DD-PBE0 on HSE06 geometries predicts that interstitial nitrogen (N(i)) in GaN (charge 0, spin 1/2, about Cs symmetry, nucleus: Ga with 4 N at 1.89 to 1.94 Å, 2.63 Å from the atom with the most spin, mean of 2 alike) (remark: the isotropic part lacks core polarization) has an isotropic ⁶⁹Ga hyperfine coupling a of 200 MHz and an axial ⁶⁹Ga hyperfine coupling b (A∥ = a + 2b) of 22.2 MHz.